Calculated properties

heavily iodine-doped β-Ga₂O₃ (C2/m) with dopants occupying 5.56% of the oxygen sites (3.2×10²¹ atoms/cm³) (periodic neutral dopants, site beside 3 Ga (1 of them tetrahedral), r2SCAN lattice of the undoped material, SOC not included) was studied in HSE06 on r²SCAN geometries (remark: not checked against measurements; the valence band edge is ill-defined), where its computed centroid of the I p-derived gap state above the VBM equals 0.86 eV, its computed bottom of the I p in-gap level, above E_VBM equals 0.06 eV, its computed top of the I p impurity level in the band gap, relative to the valence band maximum equals 1.49 eV, its occupation of the I p level between the VBM and CBM equals 100 % and its I p gap level, fraction on I equals 44 %.